HfCl4 adsorbed on α-cristobalite SiO2(101) with 4.9 single silanols per nm², coverage 0.61 per nm², intact by RPBE-D3//r2SCAN+rVV10 (remark: the same calculation in r2SCAN+rVV10 missed its lab check) → adsorption energy, negative when adsorption is favourable -0.65 eV
MoCp(CO)2(NO) adsorbed on Mo(110) by RPBE//rev-vdW-DF2 (remark: the same calculation in rev-vdW-DF2 missed its lab check; some starts fell apart, so it may be short-lived) → surface binding energy of the adsorbate, Eb (negative if bound) -3.51 eV, formation energy w.r.t. Mo(s) + CH4(g) + H2O(g) + NH3(g) + H2(g) 8.99 eV